Task: estimate the r2SCAN+rVV10 result for NH$_{4}$AgMoS$_{4}$ in No. 82.
Answer: mean Bader charge (Ag) 0.39 e, mean Bader charge (Mo) 1.57 e, mean Bader charge (N) -1.14 e, mean Bader charge (H) 0.49 e and mean Bader charge (S) -0.69 e

Q: What does r2SCAN+rVV10 give for UMg$_{2}$Tl$_{3}$Te$_{6}$ in No. 12?
A: The mean Bader charge (Tl) is 0.47 e, the mean Bader charge (Mg) is 1.64 e, the mean Bader charge (U) is 1.75 e and the mean Bader charge (Te) is -1.07 e.

Task: estimate the r2SCAN+U result for Fe$_{5}$Mn$_{3}$Ca$_{2}$Sr$_{6}$O$_{24}$ in No. 3.
Answer: mean Bader charge (Sr) 1.62 e, mean Bader charge (Ca) 1.64 e, mean Bader charge (Mn) 2.00 e, mean Bader charge (Fe) 1.97 e and mean Bader charge (O) -1.20 e

Q: What does DFT (r2SCAN) give for Ba2SrGe12O27 in C2?
A: The mean Bader charge (Ba) is 1.71 e, the mean Bader charge (Sr) is 1.74 e, the mean Bader charge (Ge) is 2.51 e and the mean Bader charge (O) is -1.31 e.

Task: estimate the DFT (r2SCAN) result for Zn$_{17}$Ti$_{2}$ in No. 166.
Answer: mean Bader charge (Ti) 1.25 e and mean Bader charge (Zn) -0.15 e

Task: estimate the DFT (r2SCAN) result for ordered NbGa$_{1.5}$Al$_{1.5}$ in No. 115.
Answer: mean Bader charge (Nb) -0.04 e, mean Bader charge (Ga) -0.62 e and mean Bader charge (Al) 0.65 e

Task: estimate the r2SCAN+rVV10 result for PaAg$_{2}$K$_{2}$Se$_{4}$ in No. 12.
Answer: mean Bader charge (K) 0.81 e, mean Bader charge (Ag) 0.20 e, mean Bader charge (Pa) 2.08 e and mean Bader charge (Se) -1.02 e

Task: estimate the DFT (r2SCAN) result for Ni3As in Cmcm.
Answer: mean Bader charge (Ni) 0.08 e and mean Bader charge (As) -0.25 e

Q: What does r2SCAN+U give for NiHg$_{2}$Cs$_{3}$F$_{9}$ in No. 164?
A: The mean Bader charge (Cs) is 0.92 e, the mean Bader charge (Hg) is 1.31 e, the mean Bader charge (Ni) is 1.50 e and the mean Bader charge (F) is -0.77 e.

Task: estimate the DFT (r2SCAN) result for PtRhCrV in No. 119.
Answer: mean Bader charge (V) 1.16 e, mean Bader charge (Cr) 0.83 e, mean Bader charge (Rh) -0.73 e and mean Bader charge (Pt) -1.26 e

Task: estimate the DFT (r2SCAN) result for Zn$_{5}$Sc in No. 12.
Answer: mean Bader charge (Sc) 1.48 e and mean Bader charge (Zn) -0.30 e

Q: What does r2SCAN+U give for WCs$_{3}$Cl$_{2}$F$_{6}$ in No. 12?
A: The mean Bader charge (Cs) is 0.90 e, the mean Bader charge (W) is 3.19 e, the mean Bader charge (Cl) is -0.85 e and the mean Bader charge (F) is -0.70 e.